With GGA-PBE, we obtain for the (010) surface plane of orthorhombic Ga$_{3}$P$_{2}$As (space group Imm2) (5.9 Å thin film) a surface energy of 0.77 J/m².

With PBE+D3(BJ), we obtain for the (001) surface plane of rocksalt rubidium fluoride (17.2 Å thin film) (remark: doubtful: it includes the strain energy of another functional's geometry) a surface energy of 0.27 J/m².